Simulation summary

NbN (space group I41md) by PBE → enthalpy of formation -1.15 eV atom⁻¹ [experiment: NbN (ε, hexagonal, P63/mmc): formation enthalpy = -234 kJ/mol, or -1.21 eV/atom]
molybdenum(IV) selenide, isolated sheet, double layer, 180° relative rotation, Se facing a hollow of the other layer by r2SCAN → electron affinity 3.96 eV